{"formula": "LiPtRhO₄", "sg": "Imma", "xc": "r²SCAN shifted to the HSE06 gap", "direct absorption onset at α = 1 μm⁻¹ [eV]": 3.03, "calculated absorption onset energy minus bandgap [eV]": 0.22, "direct absorption onset at α = 10 μm⁻¹ [eV]": 3.35, "α_direct at λ = 589 nm [per μm]": 0.00, "photovoltaic efficiency limit of a 0.5 μm film from direct optical transitions [%]": 4.0}
{"formula": "K₄TlY₃O₈", "sg": "R3̄m", "xc": "r²SCAN shifted to the HSE06 gap", "direct absorption onset at α = 1 μm⁻¹ [eV]": 3.41, "calculated absorption onset energy minus bandgap [eV]": 0.40, "direct absorption onset at α = 10 μm⁻¹ [eV]": 4.03, "α_direct at λ = 589 nm [per μm]": 0.00, "photovoltaic efficiency limit of a 0.5 μm film from direct optical transitions [%]": 1.4}
{"formula": "Tl₃PbCl₅", "sg": "P4₁", "xc": "r²SCAN shifted to the HSE06 gap + SOC", "direct absorption onset at α = 1 μm⁻¹ [eV]": 3.45, "calculated absorption onset energy minus bandgap [eV]": 0.05, "direct absorption onset at α = 10 μm⁻¹ [eV]": 3.78, "α_direct at λ = 589 nm [per μm]": 0.00, "photovoltaic efficiency limit of a 0.5 μm film from direct optical transitions [%]": 1.5}
{"formula": "NaGe₂N₃", "sg": "Cmc2₁", "xc": "r²SCAN shifted to the HSE06 gap", "direct absorption onset at α = 1 μm⁻¹ [eV]": 4.20, "calculated absorption onset energy minus bandgap [eV]": 0.19, "direct absorption onset at α = 10 μm⁻¹ [eV]": 5.02, "α_direct at λ = 589 nm [per μm]": 0.00, "photovoltaic efficiency limit of a 0.5 μm film from direct optical transitions [%]": 0.0}
{"formula": "Ni(NH₃)₂C₂O₄", "sg": "C2/c", "xc": "r²SCAN+U+rVV10 shifted to the HSE06 gap", "direct absorption onset at α = 1 μm⁻¹ [eV]": 4.48, "calculated absorption onset energy minus bandgap [eV]": 0.18, "direct absorption onset at α = 10 μm⁻¹ [eV]": 5.61, "α_direct at λ = 589 nm [per μm]": 0.00, "photovoltaic efficiency limit of a 0.5 μm film from direct optical transitions [%]": 0.0}
{"formula": "SrPd(PO4)2", "sg": "P-3", "xc": "r²SCAN shifted to the HSE06 gap", "direct absorption onset at α = 1 μm⁻¹ [eV]": 3.43, "calculated absorption onset energy minus bandgap [eV]": 0.12, "direct absorption onset at α = 10 μm⁻¹ [eV]": 3.47, "α_direct at λ = 589 nm [per μm]": 0.00, "photovoltaic efficiency limit of a 0.5 μm film from direct optical transitions [%]": 1.5}
{"formula": "CsKPdH4", "sg": "I-4m2", "xc": "r²SCAN shifted to the HSE06 gap", "direct absorption onset at α = 1 μm⁻¹ [eV]": 3.73, "calculated absorption onset energy minus bandgap [eV]": 0.05, "direct absorption onset at α = 10 μm⁻¹ [eV]": 4.37, "α_direct at λ = 589 nm [per μm]": 0.00, "photovoltaic efficiency limit of a 0.5 μm film from direct optical transitions [%]": 0.4}
{"formula": "C12H8O4", "sg": "P-1", "xc": "r²SCAN+rVV10 shifted to the HSE06 gap", "direct absorption onset at α = 1 μm⁻¹ [eV]": 3.23, "calculated absorption onset energy minus bandgap [eV]": 0.33, "direct absorption onset at α = 10 μm⁻¹ [eV]": 3.28, "α_direct at λ = 589 nm [per μm]": 0.00, "photovoltaic efficiency limit of a 0.5 μm film from direct optical transitions [%]": 1.8}
{"formula": "RbSrHoBr6", "sg": "P-31c", "xc": "r²SCAN+rVV10 shifted to the HSE06 gap", "remark": "4f levels left out", "direct absorption onset at α = 1 μm⁻¹ [eV]": 5.97, "calculated absorption onset energy minus bandgap [eV]": 0.05, "direct absorption onset at α = 10 μm⁻¹ [eV]": 6.04, "α_direct at λ = 589 nm [per μm]": 0.00, "photovoltaic efficiency limit of a 0.5 μm film from direct optical transitions [%]": 0.0}
{"formula": "Cs3La2TbSe6", "sg": "C2/m", "xc": "r²SCAN+rVV10 shifted to the HSE06 gap", "remark": "4f levels left out", "direct absorption onset at α = 1 μm⁻¹ [eV]": 3.20, "calculated absorption onset energy minus bandgap [eV]": 0.41, "direct absorption onset at α = 10 μm⁻¹ [eV]": 3.34, "α_direct at λ = 589 nm [per μm]": 0.00, "photovoltaic efficiency limit of a 0.5 μm film from direct optical transitions [%]": 2.5}
{"formula": "NpBr₃", "sg": "P6₃/m", "xc": "r²SCAN+rVV10 shifted to the HSE06 gap", "direct absorption onset at α = 1 μm⁻¹ [eV]": 3.71, "calculated absorption onset energy minus bandgap [eV]": 0.07, "direct absorption onset at α = 10 μm⁻¹ [eV]": 5.14, "α_direct at λ = 589 nm [per μm]": 0.00, "photovoltaic efficiency limit of a 0.5 μm film from direct optical transitions [%]": 0.5}
{"formula": "CaZn₂MnF₈", "sg": "I4̄", "xc": "r²SCAN+U shifted to the HSE06 gap", "direct absorption onset at α = 1 μm⁻¹ [eV]": 6.80, "calculated absorption onset energy minus bandgap [eV]": 1.49, "direct absorption onset at α = 10 μm⁻¹ [eV]": 7.75, "α_direct at λ = 589 nm [per μm]": 0.00, "photovoltaic efficiency limit of a 0.5 μm film from direct optical transitions [%]": 0.0}
{"formula": "C₁₈H₃₀O₂₄Zn₃", "sg": "C2", "xc": "r²SCAN+rVV10 shifted to the HSE06 gap", "direct absorption onset at α = 1 μm⁻¹ [eV]": 4.46, "calculated absorption onset energy minus bandgap [eV]": 0.07, "direct absorption onset at α = 10 μm⁻¹ [eV]": 4.49, "α_direct at λ = 589 nm [per μm]": 0.00, "photovoltaic efficiency limit of a 0.5 μm film from direct optical transitions [%]": 0.0}
{"formula": "LiTlPb₂Cl₆", "sg": "R3", "xc": "r²SCAN+rVV10 shifted to the HSE06 gap", "direct absorption onset at α = 1 μm⁻¹ [eV]": 4.13, "calculated absorption onset energy minus bandgap [eV]": 0.02, "direct absorption onset at α = 10 μm⁻¹ [eV]": 4.53, "α_direct at λ = 589 nm [per μm]": 0.00, "photovoltaic efficiency limit of a 0.5 μm film from direct optical transitions [%]": 0.0}
{"formula": "C₄H₅AgN₄O₃", "sg": "P2₁", "xc": "r²SCAN+rVV10 shifted to the HSE06 gap", "direct absorption onset at α = 1 μm⁻¹ [eV]": 3.52, "calculated absorption onset energy minus bandgap [eV]": 0.21, "direct absorption onset at α = 10 μm⁻¹ [eV]": 3.94, "α_direct at λ = 589 nm [per μm]": 0.00, "photovoltaic efficiency limit of a 0.5 μm film from direct optical transitions [%]": 1.0}
{"formula": "PaO₂F", "sg": "P3m1", "xc": "r²SCAN shifted to the HSE06 gap + SOC", "direct absorption onset at α = 1 μm⁻¹ [eV]": 4.78, "calculated absorption onset energy minus bandgap [eV]": 0.43, "direct absorption onset at α = 10 μm⁻¹ [eV]": 5.00, "α_direct at λ = 589 nm [per μm]": 0.00, "photovoltaic efficiency limit of a 0.5 μm film from direct optical transitions [%]": 0.0}
{"formula": "GaZrBr₇", "sg": "Pc", "xc": "r²SCAN+rVV10 shifted to the HSE06 gap", "direct absorption onset at α = 1 μm⁻¹ [eV]": 4.13, "calculated absorption onset energy minus bandgap [eV]": 0.07, "direct absorption onset at α = 10 μm⁻¹ [eV]": 4.22, "α_direct at λ = 589 nm [per μm]": 0.00, "photovoltaic efficiency limit of a 0.5 μm film from direct optical transitions [%]": 0.0}
{"formula": "LiSrCuO₂", "sg": "P2/c", "xc": "r²SCAN shifted to the HSE06 gap", "direct absorption onset at α = 1 μm⁻¹ [eV]": 3.82, "calculated absorption onset energy minus bandgap [eV]": 0.37, "direct absorption onset at α = 10 μm⁻¹ [eV]": 4.17, "α_direct at λ = 589 nm [per μm]": 0.00, "photovoltaic efficiency limit of a 0.5 μm film from direct optical transitions [%]": 0.2}
{"formula": "K₂NaCdCl₅", "sg": "Cmc2₁", "xc": "r²SCAN+rVV10 shifted to the HSE06 gap", "direct absorption onset at α = 1 μm⁻¹ [eV]": 5.28, "calculated absorption onset energy minus bandgap [eV]": 0.19, "direct absorption onset at α = 10 μm⁻¹ [eV]": 5.94, "α_direct at λ = 589 nm [per μm]": 0.00, "photovoltaic efficiency limit of a 0.5 μm film from direct optical transitions [%]": 0.0}
{"formula": "SrBiF5", "sg": "Pbcm", "xc": "r²SCAN shifted to the HSE06 gap", "direct absorption onset at α = 1 μm⁻¹ [eV]": 7.02, "calculated absorption onset energy minus bandgap [eV]": 0.14, "direct absorption onset at α = 10 μm⁻¹ [eV]": 7.22, "α_direct at λ = 589 nm [per μm]": 0.00, "photovoltaic efficiency limit of a 0.5 μm film from direct optical transitions [%]": 0.0}
{"formula": "C₁₀H₁₈N₂O₆Zn₂", "sg": "P2₁/c", "xc": "r²SCAN+rVV10 shifted to the HSE06 gap", "direct absorption onset at α = 1 μm⁻¹ [eV]": 6.46, "calculated absorption onset energy minus bandgap [eV]": 0.06, "direct absorption onset at α = 10 μm⁻¹ [eV]": 6.72, "α_direct at λ = 589 nm [per μm]": 0.00, "photovoltaic efficiency limit of a 0.5 μm film from direct optical transitions [%]": 0.0}
{"formula": "Cs₃Sb₂Br₃Cl₆", "sg": "P3̄m1", "xc": "r²SCAN+rVV10 shifted to the HSE06 gap", "direct absorption onset at α = 1 μm⁻¹ [eV]": 2.86, "calculated absorption onset energy minus bandgap [eV]": 0.20, "direct absorption onset at α = 10 μm⁻¹ [eV]": 3.00, "α_direct at λ = 589 nm [per μm]": 0.00, "photovoltaic efficiency limit of a 0.5 μm film from direct optical transitions [%]": 5.8}
{"formula": "Li4HI5", "sg": "Cm", "xc": "r²SCAN+rVV10 shifted to the HSE06 gap", "direct absorption onset at α = 1 μm⁻¹ [eV]": 4.13, "calculated absorption onset energy minus bandgap [eV]": 0.13, "direct absorption onset at α = 10 μm⁻¹ [eV]": 4.38, "α_direct at λ = 589 nm [per μm]": 0.00, "photovoltaic efficiency limit of a 0.5 μm film from direct optical transitions [%]": 0.0}
{"formula": "RbNa₂BiF₆", "sg": "R3", "xc": "r²SCAN shifted to the HSE06 gap", "direct absorption onset at α = 1 μm⁻¹ [eV]": 6.38, "calculated absorption onset energy minus bandgap [eV]": 0.05, "direct absorption onset at α = 10 μm⁻¹ [eV]": 6.68, "α_direct at λ = 589 nm [per μm]": 0.00, "photovoltaic efficiency limit of a 0.5 μm film from direct optical transitions [%]": 0.0}
{"formula": "Cs₂HgCl₄", "sg": "Pnma", "xc": "r²SCAN+rVV10 shifted to the HSE06 gap", "direct absorption onset at α = 1 μm⁻¹ [eV]": 4.27, "calculated absorption onset energy minus bandgap [eV]": 0.03, "direct absorption onset at α = 10 μm⁻¹ [eV]": 4.67, "α_direct at λ = 589 nm [per μm]": 0.00, "photovoltaic efficiency limit of a 0.5 μm film from direct optical transitions [%]": 0.0}
{"formula": "CsK₂AsF₆", "sg": "P2₁/c", "xc": "r²SCAN shifted to the HSE06 gap", "direct absorption onset at α = 1 μm⁻¹ [eV]": 5.79, "calculated absorption onset energy minus bandgap [eV]": 0.00, "direct absorption onset at α = 10 μm⁻¹ [eV]": 5.86, "α_direct at λ = 589 nm [per μm]": 0.00, "photovoltaic efficiency limit of a 0.5 μm film from direct optical transitions [%]": 0.0}
{"formula": "C₁₀H₈F₆N₈O", "sg": "Cc", "xc": "r²SCAN+rVV10 shifted to the HSE06 gap", "direct absorption onset at α = 1 μm⁻¹ [eV]": 4.73, "calculated absorption onset energy minus bandgap [eV]": 0.68, "direct absorption onset at α = 10 μm⁻¹ [eV]": 4.78, "α_direct at λ = 589 nm [per μm]": 0.00, "photovoltaic efficiency limit of a 0.5 μm film from direct optical transitions [%]": 0.0}
{"formula": "ZnPuF₆·3H₂O", "sg": "C2/c", "xc": "r²SCAN shifted to the HSE06 gap", "direct absorption onset at α = 1 μm⁻¹ [eV]": 4.02, "calculated absorption onset energy minus bandgap [eV]": 0.05, "direct absorption onset at α = 10 μm⁻¹ [eV]": 5.22, "α_direct at λ = 589 nm [per μm]": 0.00, "photovoltaic efficiency limit of a 0.5 μm film from direct optical transitions [%]": 0.0}
{"formula": "C5H6O6U", "sg": "P21/c", "xc": "r²SCAN+rVV10 shifted to the HSE06 gap", "direct absorption onset at α = 1 μm⁻¹ [eV]": 4.73, "calculated absorption onset energy minus bandgap [eV]": 0.06, "direct absorption onset at α = 10 μm⁻¹ [eV]": 4.91, "α_direct at λ = 589 nm [per μm]": 0.00, "photovoltaic efficiency limit of a 0.5 μm film from direct optical transitions [%]": 0.0}
{"formula": "Rb4Be3O5", "sg": "C2/c", "xc": "r²SCAN shifted to the HSE06 gap", "direct absorption onset at α = 1 μm⁻¹ [eV]": 4.89, "calculated absorption onset energy minus bandgap [eV]": 0.30, "direct absorption onset at α = 10 μm⁻¹ [eV]": 6.19, "α_direct at λ = 589 nm [per μm]": 0.00, "photovoltaic efficiency limit of a 0.5 μm film from direct optical transitions [%]": 0.0}
{"formula": "C₃H₄KN₉O₃", "sg": "P1̄", "xc": "r²SCAN+rVV10 shifted to the HSE06 gap", "direct absorption onset at α = 1 μm⁻¹ [eV]": 3.71, "calculated absorption onset energy minus bandgap [eV]": 0.07, "direct absorption onset at α = 10 μm⁻¹ [eV]": 5.07, "α_direct at λ = 589 nm [per μm]": 0.00, "photovoltaic efficiency limit of a 0.5 μm film from direct optical transitions [%]": 0.5}
{"formula": "CaZrGe₂O₇", "sg": "C2", "xc": "r²SCAN shifted to the HSE06 gap", "direct absorption onset at α = 1 μm⁻¹ [eV]": 6.08, "calculated absorption onset energy minus bandgap [eV]": 0.07, "direct absorption onset at α = 10 μm⁻¹ [eV]": 6.77, "α_direct at λ = 589 nm [per μm]": 0.00, "photovoltaic efficiency limit of a 0.5 μm film from direct optical transitions [%]": 0.0}